{"formula": "Gd-doped m-ZrO2 (P21/c), 12.5 cat% Gd, with 3.12% compensating O vacancies", "case": "epitaxial constraint: polar phase (001), biaxial strain +2%, orientation of lowest energy for this phase, 1 SQS, Zr28Gd4O62", "xc": "r²SCAN+rVV10", "average Bader charge of Gd [e]": 2.20, "average Bader charge of Zr [e]": 2.67, "average Bader charge of O [e]": -1.35}